With r²SCAN, we obtain for silver subfluoride (Ag2F) (space group P-3m1) (r2SCAN structure) a ρ₀λ product along a (constant mean free path approximation) of 17.0 ×10⁻¹⁶ Ω m², a ρ₀λ product along c (constant mean free path approximation) of 101 ×10⁻¹⁶ Ω m² and a resistivity scaling figure of merit ρλ (constant-λ approximation, from orientation-averaged σ) of 23.5 ×10⁻¹⁶ Ω m².
With r2SCAN + SOC, we obtain for SrPb (space group Cmcm) (r2SCAN structure, axes c < a < b) a ρ₀λ product along a (constant mean free path approximation) of 37.8 ×10⁻¹⁶ Ω m², a resistivity–mean free path product for transport along b, constant-λ approximation of 64.6 ×10⁻¹⁶ Ω m², a ρ₀λ product along c (constant mean free path approximation) of 29.3 ×10⁻¹⁶ Ω m² and a resistivity scaling figure of merit ρλ (constant-λ approximation, from orientation-averaged σ) of 39.5 ×10⁻¹⁶ Ω m².
Calculations on B19 MoPt with r2SCAN (VASP) (remark: not checked against measurements) yield a ρ₀λ product along a (constant mean free path approximation) of 8.84 ×10⁻¹⁶ Ω m², a resistivity–mean free path product for transport along b, constant-λ approximation of 7.46 ×10⁻¹⁶ Ω m², a ρ₀λ product along c (constant mean free path approximation) of 18.9 ×10⁻¹⁶ Ω m² and a direction-averaged ρ₀λ product (constant mean free path approximation) of 10.0 ×10⁻¹⁶ Ω m².
Calculations on La2Ni2In (space group Pbam) (r2SCAN structure, axes c < a < b) with HSE06 yield a ρ₀λ product along a (constant mean free path approximation) of 34.5 ×10⁻¹⁶ Ω m², a resistivity–mean free path product for transport along b, constant-λ approximation of 28.0 ×10⁻¹⁶ Ω m², a ρ₀λ product along c (constant mean free path approximation) of 15.1 ×10⁻¹⁶ Ω m² and a resistivity scaling figure of merit ρλ (constant-λ approximation, from orientation-averaged σ) of 22.9 ×10⁻¹⁶ Ω m².
With PBEsol, we obtain for hexagonal LaGa₂ (space group P6/mmm) (cell and coordinates from the r²SCAN meta-GGA) (remark: the lattice has imaginary phonons at 295 K in one or more functionals) a ρ₀λ product along a (constant mean free path approximation) of 15.6 ×10⁻¹⁶ Ω m², a ρ₀λ product along c (constant mean free path approximation) of 20.9 ×10⁻¹⁶ Ω m² and a resistivity scaling figure of merit ρλ (constant-λ approximation, from orientation-averaged σ) of 17.0 ×10⁻¹⁶ Ω m².
With HSE06, we obtain for D022 NbPd₃ (cell and coordinates from the r²SCAN meta-GGA) a ρ₀λ product along a (constant mean free path approximation) of 12.6 ×10⁻¹⁶ Ω m², a ρ₀λ product along c (constant mean free path approximation) of 22.1 ×10⁻¹⁶ Ω m² and a resistivity scaling figure of merit ρλ (constant-λ approximation, from orientation-averaged σ) of 14.7 ×10⁻¹⁶ Ω m².
Calculations on hexagonal SrNi₂Ge (space group P6₃/mmc) (cell and coordinates from the r²SCAN meta-GGA) with LAK yield a ρ₀λ product along a (constant mean free path approximation) of 7.54 ×10⁻¹⁶ Ω m², a ρ₀λ product along c (constant mean free path approximation) of 97.3 ×10⁻¹⁶ Ω m² and a resistivity scaling figure of merit ρλ (constant-λ approximation, from orientation-averaged σ) of 10.9 ×10⁻¹⁶ Ω m².
Calculations on beta′-AgZn (space group Pm-3m) (r2SCAN structure) with r²SCAN yield a resistivity–mean free path product, constant-λ approximation of 8.15 ×10⁻¹⁶ Ω m².
Calculations on Heusler Cu₂ZrAl (space group Fm-3m) with LAK (remark: not checked against measurements) yield a resistivity–mean free path product, constant-λ approximation of 12.4 ×10⁻¹⁶ Ω m².
Calculations on orthorhombic TaNi₂TeSe (space group Pnma) (structure optimized with r2SCAN, axes chosen so that c > a > b) with LAK (remark: without dispersion, so weakly bound layers or chains may lie too far apart) yield a ρ₀λ product along a (constant mean free path approximation) of 13.1 ×10⁻¹⁶ Ω m², a resistivity–mean free path product for transport along b, constant-λ approximation of 16.5 ×10⁻¹⁶ Ω m², a ρ₀λ product along c (constant mean free path approximation) of 732 ×10⁻¹⁶ Ω m² and a resistivity scaling figure of merit ρλ (constant-λ approximation, from orientation-averaged σ) of 21.7 ×10⁻¹⁶ Ω m².
With PBEsol, we obtain for hexagonal niobium diboride (remark: not checked against measurements) a ρ₀λ product along a (constant mean free path approximation) of 6.13 ×10⁻¹⁶ Ω m², a ρ₀λ product along c (constant mean free path approximation) of 5.83 ×10⁻¹⁶ Ω m² and a direction-averaged ρ₀λ product (constant mean free path approximation) of 6.03 ×10⁻¹⁶ Ω m².
With LAK, we obtain for cubic YCu (space group Pm-3m) (cell and coordinates from the r²SCAN meta-GGA) a resistivity–mean free path product, constant-λ approximation of 11.2 ×10⁻¹⁶ Ω m².
With r2SCAN + SOC, we obtain for orthorhombic YRhGe (space group Pnma) (structure optimized with r2SCAN, axes chosen so that c > a > b) a ρ₀λ product along a (constant mean free path approximation) of 29.8 ×10⁻¹⁶ Ω m², a resistivity–mean free path product for transport along b, constant-λ approximation of 16.9 ×10⁻¹⁶ Ω m², a ρ₀λ product along c (constant mean free path approximation) of 27.0 ×10⁻¹⁶ Ω m² and a resistivity scaling figure of merit ρλ (constant-λ approximation, from orientation-averaged σ) of 23.1 ×10⁻¹⁶ Ω m².
Calculations on SrAlSi (space group P-6m2) (r2SCAN structure) with PBEsol yield a ρ₀λ product along a (constant mean free path approximation) of 16.4 ×10⁻¹⁶ Ω m², a ρ₀λ product along c (constant mean free path approximation) of 24.8 ×10⁻¹⁶ Ω m² and a resistivity scaling figure of merit ρλ (constant-λ approximation, from orientation-averaged σ) of 18.5 ×10⁻¹⁶ Ω m².
With PBEsol, we obtain for orthorhombic Lu₃Cu₄Ge₄ (space group Immm) (r2SCAN-optimized geometry with lattice parameters a < b < c) a ρ₀λ product along a (constant mean free path approximation) of 20.3 ×10⁻¹⁶ Ω m², a resistivity–mean free path product for transport along b, constant-λ approximation of 30.5 ×10⁻¹⁶ Ω m², a ρ₀λ product along c (constant mean free path approximation) of 42.0 ×10⁻¹⁶ Ω m² and a resistivity scaling figure of merit ρλ (constant-λ approximation, from orientation-averaged σ) of 28.3 ×10⁻¹⁶ Ω m².
Calculations on MgAu2Ga (space group P63/mmc) with RPBE (remark: not checked against measurements) yield a ρ₀λ product along a (constant mean free path approximation) of 11.7 ×10⁻¹⁶ Ω m², a ρ₀λ product along c (constant mean free path approximation) of 31.0 ×10⁻¹⁶ Ω m² and a direction-averaged ρ₀λ product (constant mean free path approximation) of 14.7 ×10⁻¹⁶ Ω m².